Computed values

Task: estimate the rev-vdW-DF2 result for the band of the symmetric N-H stretch of NH2 bonded to Si (4 modes per cell) on Si(100)-(2×1) with coadsorbed NH2 and H (one pair per dimer, all NH2 along one edge of the dimer row) (1.2 nm² per periodic cell).
Answer: intensity-weighted average harmonic wavenumber 3368 1/cm

Task: estimate the r²SCAN result for a boron–lithium defect pair (B_Si–Li_i) in low quartz (silica) (charge 0, C1 but nearly C2 symmetry, local vibrational mode: the 4th highest of 4, in a phonon gap) (remark: its lab check passed, but had no case like this; may lie within the host's longitudinal optical band).
Answer: ω_harm 898 1/cm and harmonic vibrational frequency with the defect's ¹¹B replaced by ¹⁰B 927 1/cm

Task: estimate the GGA-PBEsol result for the band of the bend of OH bonded to two Hf (the 3rd highest in wavenumber of 3 such; one mode per cell) at the reacting site after the step OH* + EtSH → SEt* + H2O on (-111) facet of monoclinic HfO2 hydroxylated to 2.3 terminal and 2.3 bridging OH sites per nm² (1.3 nm² per periodic cell) (remark: such values missed their lab check in r2SCAN+rVV10; the product may have lower forms).
Answer: harmonic vibrational wavenumber ν̃ 772 1/cm

Task: estimate the r2SCAN+rVV10 result for the band of the Si-N stretch of NH2 bonded to Si (mixed with the motion of the slab's own bonds; 2 modes per cell) at the reacting site before the step N-H* + SiMe3(NMe2) → N-SiMe2(NMe2)* + CH4 on β-Si3N4(0001) (NH2: 6.0 nm⁻², NH: 6.0 nm⁻²) (1.5 nm² per periodic cell) (remark: such values missed their lab check in r2SCAN+rVV10).
Answer: intensity-weighted average harmonic wavenumber 836 1/cm and harmonic frequency of the deuterated isotopologue (D replacing H) 794 1/cm

Q: What does rev-vdW-DF2 give for the band of the antisymmetric Si-C stretch of CH3 bonded to Si (mixed with the rock of CH3 bonded to Si; one mode per cell) at the reacting site after the step SiMe3(NMe2) → SiMe3* + NMe2* on (0001)-oriented α-Al2O3 with a bare surface (1.4 nm² per periodic cell) (remark: such values missed their lab check in r2SCAN+rVV10; the product may have lower forms)?
A: The harmonic vibrational wavenumber ν̃ is 661 1/cm.